DFT results

With SevenNet-0 (machine-learned potential), we obtain for La₃AgAl₃Ge₂ (space group P-62m) (remark: without LO-TO splitting) a maximum zone-center phonon frequency (no LO-TO splitting) of 220 cm-1.
Calculations on RbAuSeS2 (space group C2/c) with PBEsol (remark: without LO-TO splitting) yield a maximum zone-center phonon frequency (no LO-TO splitting) of 354 cm-1.
With PBEsol, we obtain for TiNbAlN (space group P-6m2) (remark: without LO-TO splitting) a maximum zone-center phonon frequency (no LO-TO splitting) of 590 cm-1.
With PBEsol, we obtain for Fe₅Co₆Ga (space group Immm) (remark: without LO-TO splitting) a maximum zone-center phonon frequency (no LO-TO splitting) of 300 cm-1.